Crystal & Method & Remark & Result \\
\hline
amorphous Si0.74La0.16Ta0.1O1.09N0.587 & a learned potential & - & ρ 3.924 g/cm3; atomic density 72.901 atoms/nm³; average coordination number of the cations 4.576 \\
amorphous (In2O3)0.639(ZnO)0.361 & r2SCAN+rVV10 & a learned potential made the glass & ρ 6.70 g/cm3 \\
amorphous Fe60Ni21Zr19 & r2SCAN & a learned potential made the glass & ρ 7.690 g/cm3; average atomic coordination 12.495; avg. bond length 2.690 Å; E_form -0.018 eV per atom \\
amorphous Si88La12 oxynitride with 75% N & r2SCAN+rVV10 & a learned potential made the glass & ρ 3.540 g/cm3; Young's modulus E 176.986 GPa; average coordination number of the cations 4.343; avg. bond length 1.885 Å; E_form -1.608 eV per atom \\
amorphous Sb26Se37S37 & r2SCAN+rVV10 & a learned potential made the glass & ρ 4.23 g/cm3 \\
amorphous 76.5SiO2·20.4Al2O3·3.1La2O3 & a learned potential & - & ρ 2.574 g/cm3; atomic density 70.038 atoms/nm³; average coordination number of the cations 4.206 \\
amorphous Hf0.64Sr0.22Sc0.14O1.286N0.282 & r2SCAN+rVV10 & a learned potential made the glass & ρ 7.53 g/cm3 \\
amorphous (SnO2)0.857(Ga2O3)0.097(In2O3)0.046 & r2SCAN+rVV10 & a learned potential made the glass & ρ 6.268 g/cm3; Young's modulus E 124.503 GPa; average coordination number of the cations 5.659; avg. bond length 2.053 Å; E_form -1.772 eV per atom \\
amorphous As27Se43S30 & r2SCAN+rVV10 & a learned potential made the glass & ρ 3.75 g/cm3 \\
amorphous (SnO2)0.83(Ga2O3)0.123(In2O3)0.047 & r2SCAN+rVV10 & a learned potential made the glass & ρ 6.414 g/cm3; Young's modulus E 129.582 GPa; average coordination number of the cations 5.678; avg. bond length 2.049 Å; E_form -1.793 eV per atom \\
amorphous 51.5Al2O3·33.3TiO2·15.2SiO2 & r2SCAN+rVV10 & a learned potential made the glass & ρ 3.314 g/cm3; Young's modulus E 139.181 GPa; average coordination number of the cations 4.777; avg. bond length 1.832 Å; E_form -3.197 eV per atom \\
amorphous Zn66Al34 oxide & r2SCAN+rVV10 & a learned potential made the glass & ρ 4.528 g/cm3; Young's modulus E 101.415 GPa; average coordination number of the cations 4.135; avg. bond length 1.907 Å; E_form -2.191 eV per atom \\
amorphous Si₀.₅₈Al₀.₂₄La₀.₀₉Ta₀.₀₉O₁.₂₁N₀.₄₅ & a learned potential & - & ρ 3.637 g/cm3; atomic density 75.359 atoms/nm³; average coordination number of the cations 4.422 \\
amorphous Fe89Ta11 & r2SCAN & a learned potential made the glass; some cells are partly ordered & ρ 9.11 g/cm3 \\
amorphous As35Sb12Te53 & r2SCAN+rVV10 & a learned potential made the glass & ρ 5.492 g/cm3; Young's modulus E 20.751 GPa; average atomic coordination 2.600; avg. bond length 2.714 Å; E_form 0.084 eV per atom \\
amorphous Fe82P18 & r2SCAN & a learned potential made the glass & ρ 7.166 g/cm3; average atomic coordination 12.3; avg. bond length 2.567 Å; E_form -0.082 eV per atom \\